First-principles data

Formula  Symmetry  Case  Theory  Remark  Harmonic mean of the directional hole effective masses [m0]
ScGe2SbTe5  P3m1  -  DFT (LDA)  -  0.162
SnSi5  P31m, trigonal  -  PW91  -  0.210
Li2LuCl5  I4/m  -  WC  doubtful  1.270
AlGaYN3  P3m1, trigonal  -  DFT-PBE  -  0.557
Bi2AuAgK4  C2/m, monoclinic  +1% biaxial strain in the (100) plane  LAK  -  1.222
Al2GaYN4  Pm, monoclinic  -  DFT (LDA)  -  2.349
Mo2SSe3  Pmn21  -2.4% biaxial strain in the (001) plane, other dimensions held  optB88-vdW  -  1.009
W4S7Se  Cm, monoclinic  -  PBE+D3(BJ)  -  0.662